Crystal; Symmetry; Case; Functional; Remark; Result
hafnium pyroarsenate; P21/c; Si_As center, 4e site (0.28, 0.69, 0.57); r2SCAN with HSE06 band edges; further charges may be stable; emission FWHM at 300 K for electron capture in charge state 0 0.83 eV
silver(II) hexafluoroantimonate; P-1; (101) slab, terminated by 2 F over F, from the bulk band edges; HSE06; -; E_vac − E_VBM 11.23 eV
C-type scandium oxide; -; N_O–N_O pair; HSE06; "the host may rearrange around N_O–N_O(+4); shallow levels aren't counted"; maximum stable charge 4 e
MnCoAs; Pnma; (001) slab, terminated by Mn over As; r2SCAN; -; vacuum work function 4.25 eV